First-principles data

* Ru–O bond cleavage in adsorbed RuO on Ru(101̄1), leaving Ru* and O*: r2SCAN+rVV10//rev-vdW-DF2 (remark: the same calculation in rev-vdW-DF2 missed its lab check) forward activation barrier from the adsorbed reactant 0.25 eV
* Mo(C₆H₆)(CO)₃(ads) → Mo(C₆H₆)(CO)₂(ads) + CO(ads) on Mo(110): rev-vdW-DF2 (remark: this method missed its lab check; it probably has a faster way to split) forward activation barrier from the adsorbed reactant 0.48 eV, saddle-point energy with respect to the gaseous reactant -4.84 eV
* elementary step cyclo[C(CH)CHCHCHCH]* → cyclo[C(C)CHCHCHCH]* + H* on the Rh(111) surface: RPBE//rev-vdW-DF2 forward activation barrier from the adsorbed reactant 0.63 eV